Calculated properties

crystal	symmetry	case	functional	result
Ti2CuIn	I4/mmm	-	r2SCAN	density of states within about 0.2 eV of the Fermi energy 1.161 states/eV per atom; average Fermi velocity 3.588 10⁵ m/s; Drude plasma energy ħω_p averaged over directions 5.361 eV; bare in-plane plasma frequency ωp,ab 5.843 eV; intraband plasma energy for polarisation parallel to the c axis 4.236 eV; bulk resistivity × MFP, directional mean 6.987 10⁻¹⁶ Ω m²
TiSiC2	R3m	on the lattice of GeSiC2	PBEsol	density of states within about 0.2 eV of the Fermi energy 0.296 states/eV per atom; average Fermi velocity 2.150 10⁵ m/s
Zr3MoN4	P-6m2	on the lattice of HfZr3N4	r2SCAN	density of states within about 0.2 eV of the Fermi energy 0.567 states/eV per atom
CuPt	P6_3/mmc	-	SCAN	density of states within about 0.2 eV of the Fermi energy 1.200 states/eV per atom; average Fermi velocity 2.912 10⁵ m/s
H-phase Ti2CS	-	-	PW91	density of states within about 0.2 eV of the Fermi energy 0.267 states/eV per atom
rock-salt CdTe	Fm-3m	-	PBE	density of states within about 0.2 eV of the Fermi energy 0.427 states/eV per atom; average Fermi velocity 5.171 10⁵ m/s
CoAgAl3	P3m1	on the lattice of CoCuAl3	PBE	density of states within about 0.2 eV of the Fermi energy 0.253 states/eV per atom
rock-salt SnAs	Fm-3m	-1% uniaxial strain along [001]	r2SCAN	density of states within about 0.2 eV of the Fermi energy 0.302 states/eV per atom; average Fermi velocity 15.28 10⁵ m/s; Drude plasma energy ħω_p averaged over directions 8.827 eV; bare in-plane plasma frequency ωp,ab 8.739 eV; intraband plasma energy for polarisation parallel to the c axis 9.001 eV; bulk resistivity × MFP, directional mean 9.628 10⁻¹⁶ Ω m²